Compound	Symmetry	System	Method	Strain energy E_s [meV/atom]	avg. in-plane stress (+ = tension) [GPa]
blue gold (In2Au)	-	+3% biaxial strain parallel to (111), zero out-of-plane strain	PET-MAD-S 1.6 (machine-learned potential)	16.45	3.423
galena (lead sulfide)	No. 225	+1.5% equibiaxial strain in (111)	PET-MAD-S 1.6 (machine-learned potential)	2.681	1.056